Computed values

According to r²SCAN+rVV10, a Mo atom (bonded to O and 4 Cl, and to O of the surface) of intact adsorbed MoOCl4 on Mo(110), with half a layer of O in threefold hollows (2×1) (coverage 0.89 per nm²) (remark: partly dissociated, with a bond stretched by over 18%; at best metastable, as a reacted form is lower) has a bond length d(Mo-O) of 2.06 angstrom, a smallest bonded Mo–Cl distance of 2.26 angstrom, a length of the longest molybdenum–chlorine bond of 2.76 angstrom, a bond length between adsorbate Mo and surface O of 2.31 angstrom and a height h above the top non-H atom of the adsorbate-free slab of 1.9 angstrom.